First-principles data

DLPNO-CCSD(T)/CBS//B3LYP-D4 plus ωB97M-V/SMD solvation gives the aqueous reaction with reactants SiF₃(SnH₃) and H₂O and products SiF₃(OH) and SnH₄ (pure water as a continuum only, non-dissociated solutes at 1 mol/L) (remark: checked against only a few measurements) a Gibbs free energy of reaction at 25 °C of -97.0 kJ/mol. RPBE//rev-vdW-DF2 gives CHNH₂ on Al/Rh-terminated RhAl(110) (remark: the same calculation in rev-vdW-DF2 missed its lab check) a formation energy w.r.t. CH₄(g) + NH₃(g) + H₂(g) of 1.81 eV. RPBE//r2SCAN+rVV10 gives the reaction O-H* + SiMe3Cl → O-SiMe3* + HCl (first ligand exchange) on hydroxylated monoclinic HfO2(-111), with 2.3 terminal OH and 2.3 bridging OH per nm² (1.31 nm² cell) (remark: not checked against measurements) an E_ads before reaction (negative = bound) of 0.31 eV, an overall reaction energy, from separated reactants to separated products of 0.39 eV, a reaction energy from separated reactants to adsorbed products, before desorption of 0.40 eV and an energy required to desorb the gaseous product of -0.01 eV. RPBE//rev-vdW-DF2 gives CH₃CH₂CH₂CH₂* → CH₃CH₂CH₂CH* + H* on Ru/Si-terminated RuSi(110) with the CsCl structure an Ea from the adsorbed reactant of 0.92 eV. PBEsol + spin-orbit coupling + Landauer transport predicts that the asymmetric 50.1° grain boundary (2 -3 0)/(-2 8 -7) (Σ39) in bcc W (remark: the same calculation in r2SCAN missed its lab check) has a specific resistance (resistance × area) of 1.78 fΩ m², a R̄ (incident from (2 3̄ 0) grain) of 57.9 %, a R̄ (incident from (2̄ 8 7̄) grain) of 57.6 % and an areal Landauer conductance of 0.3238 ×10¹⁵ S/m². r2SCAN ΔSCF on r2SCAN+rVV10 geometries gives an Al atom (in CH3AlCl; bonded to C and Cl, and to Ni and Si of the surface) of reacted AlMe2Cl (split into CH3AlCl (on Ni and Si) and CH3 (on Si)) on clean NiSi(010) (Pnma setting, b the shortest axis) (coverage 0.89 × 10¹⁴ cm⁻²) (remark: not checked against measurements; the thin slab distorts; the surface is metastable, as it has a lower form; other products may be lower) an Al 2p3/2 binding energy shift relative to Al bonded to 2 C and Cl in gas-phase AlMe2Cl, with the work function of the adsorbate-free surface added of -2.89 eV, an initial-state part of the Al 2p3/2 shift (relative to Al bonded to 2 C and Cl in gaseous AlMe2Cl, after adding the adsorbate-free surface's work function) of 0.37 eV and a final-state (screening) part of the Al 2p3/2 shift (relative to Al bonded to 2 C and Cl in gaseous AlMe2Cl, after adding the adsorbate-free surface's work function) of -3.26 eV. hybrid DFT (HSE06) gives Na substitutional at the W site of freestanding single-layer 2H-WS₂ (remark: such values missed their lab check) a trap level Et − Ev (+/0) of 0.23 eV, a trap depth Ec − Et (+/0) of 2.13 eV, a charge-state transition energy E(+1/0) on the absolute vacuum scale of -5.88 eV, a trap level Et − Ev (0/-) of 1.17 eV, a trap depth Ec − Et (0/-) of 1.19 eV and a charge-state transition energy E(0/-1) on the absolute vacuum scale of -4.94 eV. DD-PBE0 on HSE06 geometries predicts that the aluminum-carbon pair (Al_Si–Cᵢ) in Si (charge 0, spin 1/2, about C2v symmetry, nucleus: Si with 4 Si at 2.34 to 2.36 Å, 5.26 Å from the atom with the most spin, mean of 4 alike) (remark: the isotropic part lacks core polarization) has an isotropic hyperfine constant a(²⁹Si) of -12.2 MHz and a ²⁹Si anisotropic HFCC A_aniso (A∥ = A_iso + 2A_aniso) of -1.46 MHz. DFT-PBEsol gives the tellurium-vacancy pair (TeSi–VSi) in 4H-SiC (in the lowest-energy configuration along its migration path) (remark: not checked against measurements) an algebraically smallest eigenvalue of Pij, the elastic dipole tensor, in the -2 charge state with EF at the valence-band edge (positive if the crystal expands) of -7.7 eV, a middle eigenvalue of the elastic dipole tensor, charge state -2, EF at the valence band maximum (positive for lattice expansion) of 6.3 eV and a maximum principal elastic dipole, charge -2, EF − E_VBM = 0 (positive for expansion) of 16.8 eV. r2SCAN-D4//ωB97X-D3(BJ) gives the gas-phase silylation Rh(CH2CHCH2)3 + SiHCl3 → Rh(CH2CHCH2)2(SiCl3) + CH3CHCH2 (remark: not checked against measurements) a ΔH‡ (298 K, singlet path, vs. separated reactants) of 24.6 kJ/mol. transition-state theory on HSE06-D3(BJ)//r2SCAN+rVV10 predicts that the etch step (*Si)2(*SiF)GeF + HF(g) → (*Si)(*SiF)GeF2 + *SiH (HF breaking the Ge-Si back bond) on Si₀.₅Ge₀.₅(100)-(2×1) surface, each dimer atom capped by one F (initial first coordination shell of one Ge: F at 1.74 Å and Si at 2.40, 2.41, 2.46 Å, in-plane cell area 1.22 nm²) (remark: r2SCAN+rVV10 missed its lab check on barriers; one random arrangement of the alloy) has a base-10 logarithm of the forward rate per unoccupied site in s⁻¹, from the gas at 1 Torr, 25 °C of -20.9, a base-10 logarithm of the forward rate per unoccupied site in s⁻¹, from the gas at 1 Torr, 250 °C of -10.7, a base-10 logarithm of the forward rate per unoccupied site in s⁻¹, from the gas at 1 Torr, 600 °C of -5.1, a log10 k_ads→TS (s⁻¹) at 25 °C, adsorbed state as reactant of -18.1, a log10 k_ads→TS (s⁻¹) at 250 °C, adsorbed state as reactant of -4.9 and a log10 k_ads→TS (s⁻¹) at 600 °C, adsorbed state as reactant of 2.1. CCSD(T)//PBE0-D3(BJ) predicts that the gas-phase reaction TeH(iPr) → TeH2 + propene (remark: not checked against measurements) has a 298 K reaction enthalpy of 86.8 kJ/mol. DFT (r2SCAN) predicts that Cu segregated at the Σ3 (111)[11̄0] symmetric tilt grain boundary in fcc Al (area per solute atom of 0.83 nm²) (remark: this method missed its lab check) has a solute binding energy at the most stable site relative to a substitutional site in bulk Al, negative if bound of 0.01 eV. rev-vdW-DF2 predicts that vanadium on W's site beside an adatom of H in free-standing monolayer 2H-WSe2 (remark: the same atoms are lower as another defect; not checked against measurements) has a formation energy when neutral (from bcc V, H2 gas and bcc W) of 0.39 eV. DFT (r2SCAN) predicts that O vacancy with 2 added H atoms near the amorphous Al₂O₃/amorphous InGa₃Zn₂O₈ interface (1.1 Å deep in a-InGa₃Zn₂O₈, measured from interface 1) (remark: one site in one model; a lower structure may be missing; includes a wider rearrangement of the stack; not checked against measurements) has a H binding energy, positive when bound, referenced to 2 separate H_i 5.5 Å into a-InGa₃Zn₂O₈, EF at the CBM of a-InGa₃Zn₂O₈ of -0.88 eV. PBEsol ΔSCF on r2SCAN+rVV10 geometries predicts that a C atom (in C8H24N4Ta; bonded to 3 H and N; one of 8 alike) of reacted Ta(NMe2)5 (split into C8H24N4Ta (on O) and C2H6N (on Si)) on dried a-SiO₂ with strained, exposed Si atoms and 1.4 free OH groups per nm² (coverage 0.69 × 10¹⁴ cm⁻²) (remark: its lab check passed, but had no case like this; one small patch, and a learned potential made the glass; the surface is metastable, as it has a lower form; other products may be lower) has an EB(C 1s) (adsorbate-free surface E_vac = 0, calibrated to one experimental line) of 290.81 eV. ωB97M(2)//PBE0-D3(BJ) predicts that the gas-phase reaction InI → In + I (remark: not checked against measurements; spin-orbit coupling is treated only roughly) has a bond dissociation enthalpy (BDE) at 298 K of 309.2 kJ/mol. r2SCAN + dilute-defect thermodynamics predicts that a tantalum-on-aluminum antisite (TaAl) in Al3 Ta1 (space group I4/mmm) (D0_22-ordered, aluminum site at Wyckoff 2b) (remark: not checked against measurements) has an effective defect formation energy in the stoichiometric compound at low temperature of 1.41 eV. transition-state theory on rev-vdW-DF2//r2SCAN+rVV10 predicts that the reaction RuCp2 → C10H9Ru* + H* (by C-H scission, on the surface's metal atoms; RuCp2 = bis(cyclopentadienyl)ruthenium) at a full inhibitor layer of aniline (bound by aniline → C6H6N* + ½ H2; 4.5 per nm²) on clean TiN(100) (1.78 nm² supercell, gas pressure 10 Pa) (remark: not checked against measurements; from a constrained structure, not a true saddle; with estimated vibrations) has a log10 of the reaction probability at 250 °C of -36.0. hybrid DFT (HSE06) gives substitutional ruthenium on the silicon site (RuSi) in sinoite (Si₂ON₂) (using elemental reference phases for the atomic chemical potentials) (remark: a hybrid suits this metal reservoir poorly; not checked against measurements) a formation energy with the Fermi level at midgap of 6.67 eV, a defect charge state q (EF at midgap) of 0.00 e, a formation energy (charge +1, Fermi level at VBM) of 5.21 eV, a formation energy (charge 0, Fermi level at VBM) of 6.67 eV, a formation energy (charge -1, Fermi level at VBM) of 10.25 eV and a formation energy (charge -2, Fermi level at VBM) of 15.32 eV. PBE0-D3(BJ) predicts that gaseous ZrCl2 (remark: a ground state's spin is unsure) has an E(BS singlet) − E(triplet) of 16.4 kJ/mol. r2SCAN+rVV10 gives HfO₂:Ti (12.5 cat%) in the monoclinic P21/c phase (stress-free, Hf₂₈Ti₄O₆₄ SQS supercell, one configuration) a mean strain-clamped static permittivity, electronic plus ionic of 19.8, a lowest eigenvalue of the clamped static dielectric tensor of 15.4, an intermediate principal static dielectric constant at constant strain of 21.0 and a largest principal static dielectric constant at fixed strain of 22.9. r2SCAN-D4//ωB97X-D3(BJ) gives the gas-phase dissociative ionization e⁻ + AlMe3(NMe3) → AlMe2(NMe3) + CH3⁺ + 2 e⁻ (remark: not checked against measurements) a reaction threshold energy from thermochemistry at 0 K of 13.54 eV. hybrid DFT (HSE06) predicts that substitutional cobalt on the titanium site (CoTi) in tetragonal BaTiO₃ (space group P4mm) (remark: the perfect host is probably unstable at 0 K; this method missed its lab check on levels) has a ZPL (e⁻ capture at q = -1) of 2.12 eV, a relaxation energy for electron capture in charge state -1 of 1.30 eV, an average phonon energy for electron capture in charge state -1 of 72 meV, a HR factor S, lower limit (e⁻ capture, charge state -1) of 18.1, a classical barrier for nonradiative electron capture in the -1 charge state of 0.13 eV and a vertical emission energy for radiative electron capture by the -1 state of 0.82 eV.